B2 RuAl
functional: PW91
density of states within about 0.4 eV of the Fermi level: 0.732 states/eV per atom

Cu2As in P4/nmm, #129
functional: DFT (LDA)
density of states within about 0.4 eV of the Fermi level: 0.322 states/eV per atom

CsCl-type RuSi, Pd_{Ru} center, dopant: Pd, 3.12%
functional: DFT (PBEsol)
density of states within about 0.4 eV of the Fermi level: 0.198 states/eV per atom

NbMo2 in P-3m1, under +2.4% of biaxial strain in the (0001) plane ({111} on the underlying cubic axes)
functional: DFT (LDA)
density of states within about 0.4 eV of the Fermi level: 0.581 states/eV per atom

Hf4CN2 in I4/mmm, #139, B_{N} center, 1 of 10 replaced
functional: DFT (LDA)
density of states within about 0.4 eV of the Fermi level: 0.423 states/eV per atom

alpha-TiCl3, Cd_{Ti} center, dopant: Cd, 25%
functional: DFT (PBEsol)
remark: doubtful
density of states within about 0.4 eV of the Fermi level: 0.495 states/eV per atom
spin polarisation near the Fermi level: 70.44 %

SnCuPF in P4/mmm, #123
functional: revPBE
density of states within about 0.4 eV of the Fermi level: 0.149 states/eV per atom

Th8Al15Zn in R-3m, #166
functional: r2SCAN+SOC
density of states within about 0.4 eV of the Fermi level: 0.717 states/eV per atom

NbMoS4 in P-6m2, #187, Sb_{Nb} center, doped at 1 in 4, biaxially strained by +3% in the (0001) plane
functional: r2SCAN+D3(BJ)+SOC
density of states within about 0.4 eV of the Fermi level: 0.212 states/eV per atom

L12 Fe3Pt in Pm-3m, neutral O interstitial, 32-atom cell
functional: PBEsol+U
density of states within about 0.4 eV of the Fermi level: 0.628 states/eV per atom
spin polarisation near the Fermi level: -66.84 %
net spin moment of the cell: 77.53 μB
largest spin moment on one atom: 3.333 μB

Zr2Mo2C3Si in P63mc, #186
functional: DFT (PBE)
density of states within about 0.4 eV of the Fermi level: 0.384 states/eV per atom

bcc Nb
functional: DFT (PBEsol)
density of states within about 0.4 eV of the Fermi level: 1.401 states/eV per atom

NbWMo2S8 in P3m1, #156, V_{S}^0 center (site 4 of 8), supercell of 36 atoms
functional: rev-vdW-DF2
density of states within about 0.4 eV of the Fermi level: 0.210 states/eV per atom

HfMoN2 in P-6m2, #187, V_{N}^0 center (next to 3 Hf and 2 Mo), supercell of 32 atoms
functional: DFT (PBEsol)
density of states within about 0.4 eV of the Fermi level: 0.418 states/eV per atom

MoN in P63/mmc, #194, N_{i}^0 center, supercell of 32 atoms
functional: DFT (PBE)
density of states within about 0.4 eV of the Fermi level: 0.400 states/eV per atom

3R-CaSi2 in R-3m
functional: PBEsol+D3(BJ)
remark: doubtful
density of states within about 0.4 eV of the Fermi level: 0.227 states/eV per atom

Al2Cu in P-3m1, neutral Cu interstitial, under +2% of biaxial strain in the (0001) plane ({111} on the underlying cubic axes), 27-atom cell
functional: DFT (PBEsol)
remark: doubtful
density of states within about 0.4 eV of the Fermi level: 0.298 states/eV per atom

A15 Mo3Os, Pt_{Os} center, 1 of 8 replaced
functional: DFT (r2SCAN)
density of states within about 0.4 eV of the Fermi level: 0.940 states/eV per atom

SnGeSi in P3m1, #156, Ga_{Sn} center (next to 3 Ge and 1 Si), dopant: Ga, 12.5%
functional: DFT (r2SCAN)
density of states within about 0.4 eV of the Fermi level: 0.109 states/eV per atom

ordered NbWS2.5Te1.5 in Cm, #8
functional: PBE+D3(BJ)
remark: doubtful
density of states within about 0.4 eV of the Fermi level: 0.469 states/eV per atom

HfSeTe in P-6m2, Ta substituting for Hf (next to 6 Se), 1 in 8
functional: rev-vdW-DF2
density of states within about 0.4 eV of the Fermi level: 0.560 states/eV per atom

C15 ZrMo2 in Fd-3m, neutral B interstitial, 24-atom cell
functional: DFT (LDA)
density of states within about 0.4 eV of the Fermi level: 0.688 states/eV per atom

TiZrCN in R3m, #160, V_{Ti}^0 center, supercell of 28 atoms
functional: DFT (r2SCAN)
density of states within about 0.4 eV of the Fermi level: 0.195 states/eV per atom

NbSn2S4Se2 in P3m1, #156, S_{Se}^0 center (next to 3 Nb), supercell of 36 atoms
functional: optB88-vdW
density of states within about 0.4 eV of the Fermi level: 0.263 states/eV per atom